Calculated properties

formula, symmetry, case, functional, remark, result, observed
Ag2ZnBr4, I-4, -, r²SCAN, -, volume 29.5 Å³ per atom, -
trigonal IrLaLi2H8, P-3, -, HSE, -, calculated least direct gap 3.43 eV, -
rhombohedral TlBiTe2 (thallium bismuth ditelluride), R-3m, "(0001) surface, alternative termination", r²SCAN, -, surface energy 0.30 J/m², -
Li7Al3O8, P-1, -, r²SCAN, -, net moment 0.00 μB per atom, -
tetragonal AlGaCdTe4, I-4, -, r2SCAN+rVV10, -, calculated band gap 1.24 eV, -
simple hexagonal elemental tin, -, NM calculation, GGA-PBE, -, density 6.94 g/cm³; cohesive energy 3.13 eV/atom; states at Fermi level 0.51 per eV per atom, "Sn (I41/amd): cohesive energy 301.2 kJ/mol (bulk heat of sublimation); Sn (phase not stated): density 7.3 g/cm³ (293 K, higher of two allotrope values)"
rhombohedral Na2SnCl6 (disodium hexachlorostannate), R-3, -, DD-RSH-CAM with spin-orbit coupling, -, calculated band gap 6.62 eV, -
CuScS2, P3m1, face: (0 0 1), "r2SCAN, with faces that a learned potential relaxed and DFT didn't", -, "formation energy of a 5 nm particle, from slabs that a learned potential relaxed and DFT didn't -1.384 eV per atom", -
monoclinic La3AgO5, Pm, -, r²SCAN, -, volume 18.1 Å³ per atom, -
orthorhombic PdMgLi, Cmmm, (010) surface, r²SCAN, -, work function 2.70 eV, -
CoPt4CuAl2, P4/mmm, -, r²SCAN, -, energy of formation -0.70 eV per atom, -
"InP: InP with 1 Mg, 1 P and 1 Zn added, and 2 In removed, in charge state −1, structure 1536a3", -, -, our DFT code (PBEsol), -, energy from the start -0.27 eV, -
tetragonal CuNa2KO2, I4/mmm, -, r2SCAN+rVV10, -, energy of formation -1.25 eV per atom, -
orthorhombic CdLuKTe3, Cmcm, -, HSE, -, calculated band gap 2.16 eV, -
double perovskite ReBa2LiO6, -, -, r2SCAN+rVV10, -, volume 13.2 Å³ per atom, -
tetragonal Li7O2I3, I4/mmm, -, DD-r2SCANH with spin-orbit coupling, -, calculated band gap 6.33 eV, -
10 nm film of Ga25In11N36 doped with barium, -, -, VASP (PBE+U), -, level above the valence edge 0.9954 eV; barrier to electron capture 0.323 eV; log10 of the SRH lifetime -6.06 s; internal quantum efficiency at 1000 A/cm² 52.5 %, -
rhombohedral Ta2CS2 (tantalum carbosulfide), R3m, -, r2SCAN+rVV10, -, net moment 0.00 μB per atom, -
cubic FeYBa2O6, Fm-3m, -, r2SCAN+U, -, energy of formation -2.71 eV per atom, -
monoclinic SnNOF5, Cc, -, r2SCAN+rVV10, -, calculated band gap 3.35 eV, -
Rb2B4N4S, P63/mmc, -, HSE, -, calculated band gap 2.28 eV, -
MgTeF6, R-3, -, r²SCAN, -, calculated band gap 4.82 eV, -
trigonal Al2Cs4O5, P-3m1, -, r²SCAN, -, calculated band gap 2.98 eV, -
4H polytype of SiC containing 10^20.5 Al dopant atoms/cm³ after 2200 °C growth in a 10^−1 bar hydrogen ambient with anion share 1 followed by annealing at 1200 °C, -, -, HSE06 defect energies in mass action, "hydrogen from H2 or its compound with the anion, whichever gives it the lower chemical potential", log10 of the holes per cm³ 19.75; supersaturation 0.206 eV, -